intermetallic TiVW (P3m1) | MACE-MPA-0 (machine-learned potential) | elastic constant C44 59.92 GPa | Poisson's ratio (Hill average) 0.370 | longitudinal speed of sound in a polycrystal 4.873 km/s | transverse speed of sound in a polycrystal 2.216 km/s | elastic Debye temperature 300.0 K